| Compound | Space group | Functional | Result |
|---|---|---|---|
| Co7Pt6 | R-3m | GGA-PBEsol | elastic constant C13 170.6 GPa; elastic constant C33 434.2 GPa; elastic constant C44 48.51 GPa; largest spin moment on one atom 1.884 μB; Poisson's ratio (Hill average) 0.373; longitudinal speed of sound in a polycrystal 4.659 km/s |
| Co7Pd2Ni5 | P3m1 | GGA-PBEsol | elastic constant C13 138.0 GPa; elastic constant C33 401.1 GPa; elastic constant C44 72.82 GPa; largest spin moment on one atom 1.780 μB; Poisson's ratio (Hill average) 0.318 |
| Co₃Al₂Si | No. 123 | GGA-PBEsol | elastic constant C13 158.2 GPa; elastic constant C33 279.8 GPa; elastic constant C44 143.8 GPa; largest spin moment on one atom 0.493 μB; Poisson's ratio (Hill average) 0.278; longitudinal speed of sound in a polycrystal 7.285 km/s |
| Mn₂PdNi₉ | No. 123 | GGA-PBEsol | elastic constant C13 161.4 GPa; elastic constant C33 281.3 GPa; elastic constant C44 137.5 GPa; largest spin moment on one atom 3.090 μB; Poisson's ratio (Hill average) 0.291 |
| Co2Pt3Ni | P-3m1 | GGA-PBEsol | elastic constant C13 145.9 GPa; elastic constant C33 420.8 GPa; elastic constant C44 86.64 GPa; largest spin moment on one atom 1.922 μB; Poisson's ratio (Hill average) 0.307; longitudinal speed of sound in a polycrystal 4.980 km/s |
| Co₂Ni₃ | No. 166 | GGA-PBEsol | elastic constant C13 121.3 GPa; elastic constant C33 453.2 GPa; elastic constant C44 103.1 GPa; largest spin moment on one atom 1.699 μB; Poisson's ratio (Hill average) 0.282; longitudinal speed of sound in a polycrystal 6.476 km/s |
| CdAt2 | P-3m1 | rev-vdW-DF2 | elastic constant C13 9.44 GPa; elastic constant C33 21.75 GPa; elastic constant C44 5.00 GPa; Poisson's ratio (Hill average) 0.304 |
| ScTiNi₂ | No. 123 | GGA-PBEsol | elastic constant C13 110.6 GPa; elastic constant C33 184.9 GPa; elastic constant C44 45.17 GPa; Poisson's ratio (Hill average) 0.356; longitudinal speed of sound in a polycrystal 5.656 km/s; transverse speed of sound in a polycrystal 2.676 km/s |
| SrMnPdAs₂ | No. 119 | r²SCAN | elastic constant C13 52.32 GPa; elastic constant C33 60.71 GPa; elastic constant C44 29.10 GPa; largest spin moment on one atom 3.989 μB; Poisson's ratio (Hill average) 0.316; longitudinal speed of sound in a polycrystal 3.886 km/s |
| YMnNiGe2 | I-4m2 | GGA-PBEsol | elastic constant C13 85.70 GPa; elastic constant C33 183.6 GPa; elastic constant C44 63.55 GPa; largest spin moment on one atom 2.725 μB; Poisson's ratio (Hill average) 0.289; longitudinal speed of sound in a polycrystal 4.992 km/s |
| SnAt₂ | No. 186 | rVV10 | elastic constant C13 13.09 GPa; elastic constant C33 27.34 GPa; elastic constant C44 8.21 GPa; Poisson's ratio (Hill average) 0.313 |
| CrAu₈ | No. 139 | GGA-PBEsol | elastic constant C13 158.3 GPa; elastic constant C33 187.4 GPa; elastic constant C44 39.56 GPa; largest spin moment on one atom 3.701 μB; Poisson's ratio (Hill average) 0.425; longitudinal speed of sound in a polycrystal 3.372 km/s |